Computed values

DFT-PBEsol run on cubic AlF₃, (111) plane strained biaxially by +1.5%, remaining dimensions unchanged finished: static ε_r = 4.9 [measured: unstrained AlF3 (R-3c): static permittivity = 6]
HSE06@PBE run on Zn₂SSe in #160, uniaxial [0001] strain of +1.6% finished: calculated E_g^dir = 2.479 eV